* V$_{2}$CAs MAX phase, geometry optimized at the r²SCAN level: hybrid DFT (HSE06) ballistic conductance per unit area across the (0001) plane 0.722 ×10¹⁵ S/m², ballistic conductance per unit area across the (10$\bar{1}$0) plane 0.542 ×10¹⁵ S/m², ballistic conductance per unit area across the (11$\bar{2}$0) plane 0.535 ×10¹⁵ S/m², ballistic conductance per unit area across the (10$\bar{1}$1) plane 0.548 ×10¹⁵ S/m²
* gas-phase dissociation SiEtCl⁻ → SiCl + C2H5⁻: ωB97M-V//ωB97X-D3(BJ) (remark: not checked against measurements) ΔE$_{diss}$(0 K) 4.04 eV
* gas-phase reaction Zr(iPr)4 → Zr(iPr)3 + iPr: r2SCAN-D4//PBE0-D3(BJ) (remark: not checked against measurements) enthalpy of bond dissociation at 298 K 242.6 kJ mol⁻¹
* H-doped SnO$_{2}$ (P42/mnm, 2.08% of O sites substituted, 1.1×10²¹ cm⁻³), non-SOC calculation, ordered array of neutral impurities, host at its undoped r2SCAN lattice constants: TASK on r2SCAN geometries (remark: not checked against measurements) Fermi level relative to the conduction band minimum in the rigid-band model of the undoped host with the same number of electrons 1.210 eV, density of states at E$_{F}$ with the host bands unperturbed and E$_{F}$ shifted to give the same electron concentration 1.8e+21 per eV per cm³
* fully passivated Si(100)-2×1 with one NH$_{2}$ on each dimer atom along one side of the row and one H on each along the other, band of the Si-N stretch of NH2 bonded to Si (mixed with the motion of the slab's own bonds; 2 modes per cell) at the reacting site before the step N-H* + HfCl4 → N-HfCl3* + HCl, simulation cell of 1.2 nm²: r2SCAN+rVV10 (remark: not checked against measurements; this method's intensities are noisy on Si and Ge, and weak ones by twofold or more) integrated IR absorption intensity per cell, polarised along the surface normal 24 km/mol
* (0001) face of beta-Si$_{3}$N$_{4}$ bearing 6.0 fluorine atoms and 6.0 NH per square nanometer, ligand transfer F* + Si(CH3)4 → CH3* + SiF(CH3)3, which hands CH3 to a top Si atom (originally bonded to 3 N and 1 F), cell area 1.50 nm²: transition-state theory on rev-vdW-DF2//r2SCAN+rVV10 (remark: r2SCAN+rVV10 missed its lab check on barriers; a lower path may exist) base-10 logarithm of the forward rate constant in s⁻¹ at 150 °C, with the adsorbed state as the initial state -26.7, base-10 logarithm of the forward rate constant in s⁻¹ at 250 °C, with the adsorbed state as the initial state -19.2, base-10 logarithm of the forward rate constant in s⁻¹ at 350 °C, with the adsorbed state as the initial state -14.1
* gas-phase EI fragmentation CrO$_{2}$H$_{2}$ + e⁻ → [CrO$_{2}$H]⁺ (rearrangement ion) + H + 2e⁻: B2GP-PLYP-D3(BJ)//ωB97X-D3(BJ) (remark: not checked against measurements; the double hybrid and the other functionals disagree; spin-contaminated) thermochemical onset at 0 K 10.86 eV
* gas-phase dissociative electron attachment e⁻ + Ta(iPr)F4 → TaF4 + iPr⁻: B2GP-PLYP-D3(BJ)//ωB97X-D3(BJ) (remark: not checked against measurements) thermochemical onset at 0 K 3.13 eV
* bond cleavage in isolated P(CF$_{3}$)$_{3}$⁻ giving P(CF$_{3}$)$_{2}$ + CF$_{3}$⁻: ωB97M-V//ωB97X-D3(BJ) (remark: not checked against measurements) ΔE$_{diss}$(0 K) 1.86 eV
* N on O's site in amorphous In-Ga-Zn oxide (In:Ga:Zn = 1:1:4), at an O site originally bonded to Ga at 1.83 Å, Zn at 1.98 Å, In at 2.05 Å: HSE06 (relaxed in HSE06) (remark: a learned potential made the glass; not checked against measurements, and a related check on crystals missed; one site in one model) transition level ε(1+/0) measured down from the CBM 0.61 eV, transition level ε(0/1-) measured down from the CBM 0.48 eV, transition level ε(1+/1-) measured from the VBM 1.77 eV, transition level ε(1+/0) measured from the VBM 1.71 eV, transition level ε(0/1-) measured from the VBM 1.84 eV
* BHF2 adsorbed on W(110): rev-vdW-DF2 ΔZPE of adsorption -0.01 eV, q$_{Bader}$(ads) -0.75 e, ΔΦ (after minus before adsorption) at one adsorbate per 1.14 nm² 0.02 eV, highest unscaled harmonic adsorbate frequency ω$_{max}$ 1646 cm-1
* gaseous Si(OMe)3(O2CH)⁺, doublet, cation of: (formato)trimethoxysilane: ωB97X-D3(BJ) minimum center–ligand bond length r(Si–O) 1.580 Å, longest Si–O distance from the central atom to a ligand 2.842 Å, θ$_{min}$(O–Si–O) 47 deg, maximum O–Si–O valence angle 138 deg
* Pb$_{6}$Rh$_{3}$Ba (Cmcm), r2SCAN-optimized geometry with lattice parameters c < a < b: r2SCAN+SOC (ρ₀λ)_a, constant mean free path 42.0 ×10⁻¹⁶ Ω m², resistivity–mean free path product for transport along b, constant-λ approximation 123 ×10⁻¹⁶ Ω m², resistivity–mean free path product for transport along c, constant-λ approximation 14.4 ×10⁻¹⁶ Ω m², ρλ (constant λ, from direction-averaged σ) 29.6 ×10⁻¹⁶ Ω m²
* gas-phase dissociative electron attachment e⁻ + BEtCl2 → BCl2 + C2H5⁻: CCSD(T)//ωB97X-D3(BJ) (remark: not checked against measurements) thermochemical onset at 0 K 4.60 eV
* Y single atom on pristine 1H-phase MoSe$_{2}$ monolayer, free-standing: r2SCAN+rVV10 (remark: this method missed its lab check) E$_{b}$ at the lowest-energy site, relative to the free atom (positive = bound) 2.16 eV, energy of the transition state for crossing the sheet, with the free atom as zero -0.35 eV, energy at the most stable site relative to bulk Y 2.18 eV, transition-state energy for passing through the sheet, relative to bulk Y 3.98 eV
* RuCp2 adsorbed on bare anatase TiO2(101), coverage 0.86 per nm², intact: r2SCAN+rVV10 distortion energy of the surface on adsorption 0.07 eV, adsorbate contribution to the deformation energy 0.02 eV, interaction energy (E$_{int}$) of the distorted fragments, adsorbate and surface -0.75 eV, non-local dispersion part of the adsorption energy -0.39 eV
* reaction of adsorbed MoO(NH$_{3}$)Cl$_{3}$ to form adsorbed MoO(HCl)(NH$_{2}$)Cl$_{2}$ at the molybdenum/nitrogen-terminated (001) face of beta-phase Mo$_{2}$N: rev-vdW-DF2 (remark: this method puts whole depositions too far uphill) energy of reaction with all species adsorbed separately 1.05 eV
* a shorted capacitor of polar (Pca21) Hf0.5Zr0.5O2 (001) between Ti-ended TiN(111) electrodes, 8 cation planes thick, ordered alloy, rock-salt TiN strained to fit the film, abrupt single-domain model, polarization counted from cubic fluorite, with 1/2 O added for each outermost cation at its top interface, polarized toward the top interface: RPBE on r2SCAN+rVV10 geometries (remark: not checked against measurements; the reference film became distorted at an interface; includes any change in the interface's reconstruction) O insertion energy at the stoichiometric interface (μ$_{O}$ from O$_{2}$ at 0 K, no correction applied) -4.65 eV per O added
* the gas-phase reaction GaCl2(NEtMe) → GaCl2(NHMe) + C2H4: transition-state theory on ωB97M(2)//PBE0-D3(BJ) (remark: not checked against measurements) common logarithm of the unimolecular rate coefficient in the high-pressure limit (s⁻¹), 200 °C -21.3, common logarithm of the unimolecular rate coefficient in the high-pressure limit (s⁻¹), 300 °C -15.3, common logarithm of the unimolecular rate coefficient in the high-pressure limit (s⁻¹), 400 °C -11.0
* gas-phase DEA reaction Hf(O)H + e⁻ → HfO⁻ + H: B2GP-PLYP-D3(BJ)//ωB97X-D3(BJ) (remark: not checked against measurements) thermochemical onset at 0 K 1.66 eV
* an adlayer of atomic Si on Ru/Si-terminated CsCl-type RuSi(110), 0.97 nm² cell: optB88-vdW//rev-vdW-DF2 (remark: not checked against measurements) ΔE$_{f}$ per adsorbate at 1.0 nm^-2 vs. SiH$_{4}$(g) and H$_{2}$(g), mean 0.05 eV, ΔE$_{f}$ per adsorbate at 10.3 nm^-2 vs. SiH$_{4}$(g) and H$_{2}$(g), mean -0.20 eV, ΔE$_{f}$ per adsorbate at 12.3 nm^-2 vs. SiH$_{4}$(g) and H$_{2}$(g), mean -0.23 eV, ΔE$_{f}$ per adsorbate at 14.4 nm^-2 vs. SiH$_{4}$(g) and H$_{2}$(g), mean -0.15 eV
* molybdenum, migration of the $\mathrm{Ru_{Mo}}$–$\mathrm{Vac_{Mo}}$ pair, path: the lowest for long-range travel: DFT (r2SCAN) (remark: a rival form or path lies close; the same calculation in PBEsol missed its lab check) migration volume (positive if pressure raises the barrier) 0.0 Å³, lowest slope of migration energy vs. tensile biaxial strain in the (110) plane among hop orientations -59 meV/%, maximum ∂E$_{m}$/∂ε$_{biax}$ over orientations, (110) plane, tensile strain positive 32 meV/%, minimum strain derivative of the migration barrier over orientations, uniaxial stress along [100] (tensile strain positive) -18 meV/%, maximum strain derivative of the migration barrier over orientations, uniaxial stress along [100] (tensile strain positive) 9 meV/%
* rutile TiO2 with 2 Nd for Ti and 1 O vacancy in 8 formula units, lowest arrangement found, stress-free, space group P1: DFT-PBEsol (remark: not checked against measurements; the rutile cell is partly reconstructed) softest optical mode frequency at Γ (23 atoms per cell, LO-TO splitting not included) 94 cm-1, maximum zone-center optical frequency ω$_{max}$ for the 23-atom cell excluding LO-TO splitting 837 cm-1
* sinoite (disilicon dinitride oxide), nearest-neighbor $\mathrm{Vac_{Si}}$–$\mathrm{H_{i}}$ pair, charge -3, C1 symmetry, local vibrational mode: the only one, mainly a stretch of O-H: PBEsol at r2SCAN's lattice (remark: rough, as the stretch pulls hard on its neighbours) harmonic vibrational frequency 2465 cm-1
* a single Co adatom on two layers of pseudomorphic Co on Cu(111): transition-state theory on r2SCAN+rVV10 with PBEsol's prefactor (remark: not checked against measurements; the added element's arrangement is assumed; only a scale, as the barrier is under 3 kT) k$_{hop}$ per path along the easiest direction (T = 25 °C) 1.9e+11 s⁻¹, k$_{hop}$ per path along the easiest direction (T = 100 °C) 3.3e+11 s⁻¹, k$_{hop}$ per path along the easiest direction (T = 250 °C) 6.1e+11 s⁻¹, k$_{hop}$ per path along the easiest direction (T = 400 °C) 8.7e+11 s⁻¹
* an O vacancy in amorphous In-Ga oxide (In:Ga = 2:1), 180-atom sample no. 1: HSE06 (relaxed in HSE06) + transition-state theory with r2SCAN prefactors (remark: a learned potential made the glass; not checked against measurements) log D (base 10, D in cm²/s) for the +2 charge state at 100 °C -17.3, log D (base 10, D in cm²/s) for the +2 charge state at 200 °C -13.8, log D (base 10, D in cm²/s) for the +2 charge state at 300 °C -11.5, log D (base 10, D in cm²/s) for the +2 charge state at 400 °C -9.8
* clean Ru(0001), RuO4 adsorbed on a full inhibitor layer of 3-hexyne (bound by hexyne → C6H9* + ½ H2; 3.2 per nm²), supercell area of 1.57 nm²: r2SCAN+rVV10 (remark: the adsorbed precursor is ionized, so this holds only at about one per cell) d$_{min}$(O_molecule–H_inhibitor) 2.32 Å, z(Ru, precursor) − z(top heavy atom, undisturbed layer) 1.7 Å, adsorbate net charge from Bader analysis -0.58 e
* decomposition of adsorbed CCC to adsorbed C2 and adsorbed atomic carbon on Al/Sc-terminated Al$_{3}$Sc(111): harmonic transition-state theory on rev-vdW-DF2 (remark: this method missed its lab check on barriers; an adsorbed atom has sunk below the surface; the surface itself rearranges) common logarithm of the rate constant of the back reaction in s⁻¹ per site, at 300 °C and unit coverages -0.4
* bare TiN(100) surface, surface Ti atom (bonded to 5 N, and to O of the adsorbate; 0.1 Å below the adsorbate-free surface's top heavy atom; one of 4 alike) beside intact adsorbed W(CO)6, adsorbate coverage of 0.86 per nm²: PBEsol ΔSCF on r2SCAN+rVV10 geometries (remark: its lab check passed, but had no case like this; its calibration, in a metal, may not carry over) Ti 2p3/2 binding energy (referenced to the Fermi level, calibrated to one measured line) 454.93 eV
* amorphous SiO2 with 4.1 OH per nm², reaction Ru(acac)2(CO)2 → Ru(acac)2(CO)* + CO (Ru(acac)2(CO)2 = bis(acetylacetonato)dicarbonylruthenium) at a full inhibitor layer of (dimethylamino)trimethylsilane (bound by SiMe3(NMe2) + H* → SiC3H9* + C2H7N; 2.8 per nm²), 1.45 nm² cell: rev-vdW-DF2//r2SCAN+rVV10 (remark: not checked against measurements; one patch of a glass that a learned potential made; the slab has a lower form) ΔE, separated reactants → adsorbed products 2.32 eV
* Si in place of Hf paired with a vacancy of O at the 180° domain wall on (010) in polar orthorhombic (Pca21) Hf0.5Zr0.5O2, with the tetragonal pattern reversed and the polar layers in register, which is locally Pbca, cations ordered in planes that alternate along c, charge 0, defect at (0, 0, 0) and (0.25, -0.25, 0.25) of the non-polar parent's cell, 3-fold O site, one defect per 53 Å² of wall, wall moving with oxygen crossing the cation plane: r2SCAN+rVV10 (remark: not checked against measurements) clean-wall barrier for an equal wall area 0.743 eV
* AuTi$_{3}$H$_{3}$ (Pm$\bar{3}$n), geometry optimized at the r²SCAN level: HSE06 + Boltzmann transport with a constant mean free path (remark: the same calculation in r2SCAN missed its lab check) ordinary low-field Hall coefficient R$_{H}$ at 295 K (negative for electrons) 12.2 ×10⁻¹⁰ m³/C